{"formula": "ordered W₀.₅Mo₀.₅N", "sg": "P3m1, #156", "case": "+3% biaxial strain in the (10-10) plane", "xc": "r2SCAN", "remark": "doubtful: the average over energy may be far from the value at the Fermi level itself, and can even change the other way", "density of states N(E) averaged over approximately EF ± 0.2 eV [states/eV per atom]": 0.628}
{"formula": "TiMo3CN3", "sg": "P3m1", "xc": "PBE", "density of states N(E) averaged over approximately EF ± 0.2 eV [states/eV per atom]": 0.585}